RbMoCl6 [#8]
functional: r²SCAN+U+rVV10
formation energy: -1.27 eV atom⁻¹

Li4PdHgSn2 [P-4m2]
functional: r2SCAN
formation energy: -0.49 eV atom⁻¹

Cs3Cu2CdBr9 [#164]
functional: r²SCAN+U+rVV10
formation energy: -1.21 eV atom⁻¹

Ca3AlSb3 [#64]
functional: r²SCAN+rVV10
formation energy: -0.99 eV atom⁻¹

BaSr3Au3 [#63]
functional: r2SCAN
formation energy: -0.66 eV atom⁻¹

Ba2LaTe3 [#12]
functional: r²SCAN+rVV10
formation energy: -1.99 eV atom⁻¹

BaRhIrSn2 [#129]
functional: r2SCAN
formation energy: -0.58 eV atom⁻¹

Ce6Pa4O19 [#8]
functional: r2SCAN
formation energy: -3.88 eV atom⁻¹

LaNiIn6 [P4/mmm]
functional: r2SCAN
formation energy: -0.33 eV atom⁻¹

Sc2Zn2Sn [P4/mbm]
functional: r2SCAN
formation energy: -0.50 eV atom⁻¹

LaMg2Zn2Sn2 [#166]
functional: r2SCAN
formation energy: -0.34 eV atom⁻¹

Tl3TaSe2S2 [Fmm2]
functional: r²SCAN+rVV10
formation energy: -0.74 eV atom⁻¹

Y2Ni2Pt5Zn [P4/mbm]
functional: r2SCAN
formation energy: -0.83 eV atom⁻¹

ZnFeNpO6 [#163]
functional: r²SCAN+U
formation energy: -2.10 eV atom⁻¹

Ti2Pd2InGa [#187]
functional: r2SCAN
formation energy: -0.56 eV atom⁻¹

SrPtGa [#198]
functional: r2SCAN
formation energy: -0.92 eV atom⁻¹